compound & symmetry & functional & remark & energy of mixing from TaSe3 and TaS3 in the P21/m structure [meV/atom] \\
\hline
ordered TaSe0.25S2.75 & No. 6 & PET-OMat-S (machine-learned potential) & doubtful: it includes the strain energy of another functional's geometry & -12.34 \\